[r2SCAN+rVV10] amorphous HfO2 film surface with an areal OH density of 6.7/nm², reaction C4H11O3Si* + H* → Si(nBu)(OH)3 at a full inhibitor layer of butyltrihydroxysilane (bound by Si(nBu)(OH)3 + OH* → SiC4H11O3* + H2O; 4.2 per nm²), 1.19 nm² supercell (remark: one patch of a glass that a learned potential made; the reference surface relaxed to a lower form): q_Bader of the reacting Hf atom at the transition state = 2.71 e, q_Bader of the reacting H atom at the transition state = 0.67 e
[transition-state theory on r2SCAN+rVV10] pristine TiN(100), tricarbonyl(trimethylenemethane)ruthenium adsorbed on a full inhibitor layer of isopropanol (bound by iPrOH → C3H7O* + ½ H2; 5.0 per nm²), less one molecule per cell,, A = 1.78 nm², P = 10 Pa (remark: not checked against measurements; its electronic state is in doubt; with estimated vibrations): log10(equilibrium coverage) of the molecularly adsorbed species at 250 °C, as a fraction of sites and with reactions neglected = -8.9